DFT results

r2SCAN on r2SCAN+rVV10 geometries gives a Wulff-shaped particle of brookite (Pbca) TiO2 (bare, from bulk and surface energies alone) (remark: the same calculation in r2SCAN+rVV10 missed its lab check; probably wrong, as the bulk phases come out in the wrong order) an equivalent sphere diameter above which it is more stable than the rutile (P42/mnm) phase (at that phase's density) of 5.2 nm.